Computed values

Calculations on a magnesium-on-germanium substitution in zincblende Ge₀.₅Si₀.₅ with DD-RSH-CAM (remark: further charges may be stable) yield an acceptor level (0/−) above Ev of 0.40 eV, an acceptor level (0/−) below Ec of 0.61 eV, a double acceptor level (−/2−) above Ev of 0.77 eV and a double acceptor level (−/2−) below Ec of 0.23 eV.
Calculations on the 193Ir Mössbauer effect in Al₉Ir₂Ca (space group No. 141) with r2SCAN yield an Ir Mössbauer ΔEQ of 2.07 mm/s, an electric field gradient Vzz at Ir of 12.5 ×10²¹ V/m² and an asymmetry parameter of the electric field gradient at Ir of 0.66.
Calculations on V on Mg's site in MgAl2O4 spinel (space group Fd-3m) (in the growth that favours it most) with r2SCAN with HSE06 band edges yield an energy of formation for net charge +3 with the electron chemical potential at the VBM of -8.02 eV, an energy of formation for net charge +2 with the electron chemical potential at the VBM of -6.16 eV, an energy of formation for net charge +1 with the electron chemical potential at the VBM of -3.66 eV, an energy of formation for net charge 0 with the electron chemical potential at the VBM of 1.62 eV and an energy of formation for net charge -1 with the electron chemical potential at the VBM of 8.80 eV.
With r2SCAN+rVV10 shifted to the HSE06 gap, we obtain for C₃₈H₃₆ (space group No. 2) a refractive index at a wavelength of 589 nm of 1.25.
Calculations on Au₂CoF₈ (space group No. 12) with r2SCAN+U+rVV10 yield a magnitude of the Au quadrupole coupling constant of 337 MHz and a position of the highest-frequency peak in the gold NQR spectrum of 171 MHz.
With r2SCAN, we obtain for the 197Au Mössbauer effect in In₃AuPt₁₂ (space group No. 123) an Au Mössbauer ΔEQ of 0.03 mm/s.
Calculations on PtNi₂Sc (space group No. 123) with r2SCAN + spin-orbit coupling yield a local orbital moment on Ni for spin quantisation along the a axis of 0.013 μB.
Calculations on interstitial zirconium in ZrCu₂Te₃ (space group No. 12) (at the chemical potential limit most favorable to the defect) with r2SCAN+rVV10 with HSE06 band edges (remark: further charges may be stable) yield an energy of formation for net charge +4 with the electron chemical potential at the VBM of 2.48 eV.